According to MACE-MPA-0 (machine-learned potential), Sc2RuBiO6 (R3) (-0.75% biaxial strain in the (0001) plane) has an E(ε) − E(0) of 0.837 meV atom⁻¹ and an average of the two in-plane principal stresses (tension taken as positive) of -1.399 GPa.